| crystal | space group | case | theory | Seebeck coefficient with 10¹⁸ electrons per cm³ at 300 K, with scattering in proportion to the density of states [μV/K] | Seebeck coefficient with 10¹⁸ holes per cm³ at 300 K, with scattering in proportion to the density of states [μV/K] |
|---|---|---|---|---|---|
| Sn3Ge | No. 31 | temperature: 300, bands: hse06, doping: 18 | Boltzmann transport with scattering in proportion to the density of states (r2SCAN's bands fitted to HSE06's, with spin-orbit coupling) | -35 | 44 |